DFT results

According to r2SCAN, Pd5TlP (P4/mmm, #123) has a net magnetic moment μ of 0.0 μB per atom.

At the PBEsol level, Cu3S2 (P-421m, #113) shows a net magnetic moment μ of 0.0 μB per atom.

According to PBEsol, AuO2 (P42/mnm, #136) has a net magnetic moment μ of 0.0 μB per atom.

At the r2SCAN level, Ti3Ni16Ru4P6 (I4mm, #107) shows a net magnetic moment μ of 0.0 μB per atom.

At the r2SCAN+rVV10 level, Ca2Os2I (P63/mmc, #194) shows a net magnetic moment μ of 0.0 μB per atom.

At the HSE06 level, Na2CuBN2 (P-3m1, #164) shows a net magnetic moment μ of 0.0 μB per atom.

According to r2SCAN, ThPtGe (P63mc, #186) has a net magnetic moment μ of 0.0 μB per atom.

At the r2SCAN+D4 level, Ge2Sb2Te5 (P3m1, #156) shows a net magnetic moment μ of 0.0 μB per atom.